InGaZnO₄ in P2/m, monoclinic, interstitial H adjacent to an Al-for-Ga substitution, Ga and Zn ordered in rows, charge +1 by r2SCAN (remark: such values missed their lab check, which had only other elements) -> initial-state Zn 2p binding-energy shift from the perfect crystal (mean over 2 atoms 2.7 Å from the defect's centre) 0.68 eV, initial-state In 3d binding-energy shift from the perfect crystal (one atom 3.0 Å from the defect's centre) 0.48 eV, initial-state Ga 2p binding-energy shift from the perfect crystal (one atom 3.3 Å from the defect's centre) 0.63 eV, initial-state Zn 2p binding-energy shift from the perfect crystal (mean over 2 atoms 3.9 Å from the defect's centre) 0.44 eV, initial-state Zn 2p binding-energy shift from the perfect crystal (mean over 2 atoms 4.2 Å from the defect's centre) 0.25 eV
ZnO, Ir-for-Zn substitution, charge +3 by r2SCAN (remark: such values missed their lab check, which had only other elements) -> initial-state Zn 2p binding-energy shift from the perfect crystal (mean over 3 atoms 3.1 Å from the defect's centre) 1.64 eV, initial-state Zn 2p binding-energy shift from the perfect crystal (one atom 3.4 Å from the defect's centre, the lower in value of 2 sorts there) 1.14 eV, initial-state Zn 2p binding-energy shift from the perfect crystal (mean over 6 atoms 3.4 Å from the defect's centre, the higher in value of 2 sorts there) 1.56 eV, initial-state Zn 2p binding-energy shift from the perfect crystal (one atom 5.3 Å from the defect's centre) 1.83 eV